DFT results

Task: estimate the binary-encounter-Bethe (BEB) theory on Hartree-Fock orbitals with an ωB97M-V threshold result for gaseous Ir(NH3) (name: ammineiridium) (remark: not checked against measurements; Hartree-Fock's electronic state may differ from DFT's).
Answer: maximum total electron-impact ionization cross section 10.9 Å² and peak position of the electron-impact ionization cross section 63 eV

Q: What does binary-encounter-Bethe (BEB) theory on Hartree-Fock orbitals with an ωB97M-V threshold give for gaseous Ge(OH)(hfac) (name: (hexafluoroacetylacetonato)(hydroxo)germanium) (remark: not checked against measurements)?
A: The maximum total electron-impact ionization cross section is 19.1 Å² and the peak position of the electron-impact ionization cross section is 106 eV.

Task: estimate the binary-encounter-Bethe (BEB) theory on Hartree-Fock orbitals with an ωB97M-V threshold result for gaseous CO (name: carbon monoxide).
Answer: maximum total electron-impact ionization cross section 2.62 Å²

Q: What does binary-encounter-Bethe (BEB) theory on Hartree-Fock orbitals with an ωB97M-V threshold give for gaseous Ga(C5Me5)Me2 (name: dimethyl(pentamethylcyclopentadienyl)gallium) (remark: not checked against measurements)?
A: The maximum total electron-impact ionization cross section is 33.3 Å² and the peak position of the electron-impact ionization cross section is 73 eV.

Q: What does binary-encounter-Bethe (BEB) theory on Hartree-Fock orbitals with an ωB97M-V threshold give for gaseous ScMe2 (name: dimethylscandium) (remark: not checked against measurements; Hartree-Fock's electronic state may differ from DFT's)?
A: The maximum total electron-impact ionization cross section is 11.0 Å² and the peak position of the electron-impact ionization cross section is 64 eV.

Q: What does binary-encounter-Bethe (BEB) theory on Hartree-Fock orbitals with an ωB97M-V threshold give for gaseous MoOCl(OMe) (name: chloro(methoxo)oxomolybdenum) (remark: not checked against measurements; Hartree-Fock's electronic state may differ from DFT's)?
A: The maximum total electron-impact ionization cross section is 12.4 Å² and the peak position of the electron-impact ionization cross section is 84 eV.

Task: estimate the binary-encounter-Bethe (BEB) theory on Hartree-Fock orbitals with an ωB97M-V threshold result for gaseous IrCp(OH2) (name: aqua(cyclopentadienyl)iridium) (remark: not checked against measurements; Hartree-Fock's electronic state may differ from DFT's; a ground state's spin is unsure).
Answer: maximum total electron-impact ionization cross section 21.5 Å² and peak position of the electron-impact ionization cross section 70 eV

Task: estimate the binary-encounter-Bethe (BEB) theory on Hartree-Fock orbitals with an ωB97M-V threshold result for gaseous SiPh(OMe) (name: methoxo(phenyl)silicon) (remark: not checked against measurements).
Answer: maximum total electron-impact ionization cross section 20.2 Å² and peak position of the electron-impact ionization cross section 72 eV

Task: estimate the binary-encounter-Bethe (BEB) theory on Hartree-Fock orbitals with an ωB97M-V threshold result for gaseous ReBr (name: rhenium monobromide) (remark: not checked against measurements; Hartree-Fock's electronic state may differ from DFT's; a ground state's spin is unsure).
Answer: maximum total electron-impact ionization cross section 9.63 Å² and peak position of the electron-impact ionization cross section 60 eV

Task: estimate the binary-encounter-Bethe (BEB) theory on Hartree-Fock orbitals with an ωB97M-V threshold result for gaseous MoCl(OH) (name: chloro(hydroxo)molybdenum) (remark: not checked against measurements; Hartree-Fock's electronic state may differ from DFT's).
Answer: maximum total electron-impact ionization cross section 9.81 Å² and peak position of the electron-impact ionization cross section 76 eV

Task: estimate the binary-encounter-Bethe (BEB) theory on Hartree-Fock orbitals with an ωB97M-V threshold result for gaseous WOCl3 (name: trichlorooxotungsten) (remark: not checked against measurements; Hartree-Fock's electronic state may differ from DFT's).
Answer: maximum total electron-impact ionization cross section 13.6 Å² and peak position of the electron-impact ionization cross section 78 eV

Task: estimate the binary-encounter-Bethe (BEB) theory on Hartree-Fock orbitals with an ωB97M-V threshold result for gaseous MoO2(NH2)2 (name: diamidodioxomolybdenum) (remark: not checked against measurements; Hartree-Fock's electronic state may differ from DFT's).
Answer: maximum total electron-impact ionization cross section 11.2 Å² and peak position of the electron-impact ionization cross section 90 eV